DFT results

When In₃AsSb₂ in Cm (Imm2 ordering) is calculated with PBE, the calculated band gap is 0.00 eV.
When CsMnI₃ in P6₃/mmc (-1.2% (0001) biaxial strain) is calculated with PBE, the calculated band gap is 1.84 eV.
When KLaTi2O6 in Amm2 is calculated with HSE06, the calculated band gap is 3.52 eV.
We ran AM05 on CsCl in Pm-3m ((110) plane strained biaxially by -4.5%, remaining dimensions unchanged) and found that its calculated band gap is 5.47 eV. As measured, unstrained CsCl (Pm-3m) has a band gap of 8.3 eV.
We ran rev-vdW-DF2 on FeCo3 in Pmm2 and found that its calculated band gap is 0.00 eV.
We ran r²SCAN+D3(BJ) on GaAl₃P₂Sb₂ in P-4m2 (+3% (001) biaxial strain) and found that its calculated band gap is 1.00 eV.
When rocksalt LaSb in Fm-3m ((001) plane strained biaxially by +2%, remaining dimensions unchanged) is calculated with WC+SOC, the calculated band gap is 0.00 eV. In experiments on unstrained LaSb (NaCl type, Fm-3m), the band gap is 0 eV (a metal, no gap).
We ran PBEsol on Ru₂NiCu in R3m and found that its calculated band gap is 0.00 eV.
We ran HSE06@PBE on chalcopyrite MgSiN₂ in I-42d (at 5 gigapascals) and found that its calculated band gap is 4.80 eV. As measured, MgSiN2 (Pna21) at ambient pressure has a band gap of 5.6 eV (X-ray emission and absorption).
We ran WC on Ti3C2Ge in P63/mmc and found that its calculated band gap is 0.00 eV. Experiment gives Ti3C2Ge (P63/mmc) a band gap of 0 eV (MAX phase, a metal, no gap).
We ran PBE on Fe₃Pt₂Ni₅ in C2/m (+4.5% (001) biaxial strain) and found that its calculated band gap is 0.00 eV.
When Ca₃SiSe in Imma is calculated with r2SCAN, the calculated band gap is 0.71 eV.
We ran GW (G0W0@PBE) on rutile GeO₂ in P4₂/mnm and found that its calculated band gap is 2.76 eV. Measurements on it find a band gap of 4.68 eV (rutile).
When Mo2SeTe3 in P3m1 (+2.4% biaxial strain in the (0001) plane, other dimensions held) is calculated with GLLB-SC, the calculated band gap is 0.52 eV.
We ran PBE+D3(BJ) on Hf₂TiS₆ in P-3m1 and found that its calculated band gap is 0.27 eV.
We ran HSE06 on a sheet of HgGeSe2 (remark: doubtful: the step to a band edge, which was taken from another method's bands, may not hold here) and found that its calculated band gap is 0.50 eV.